In2 Ir1 Mg4 Ni1 (P-6m2) by r2SCAN+rVV10 => energy of formation -0.2 eV/atom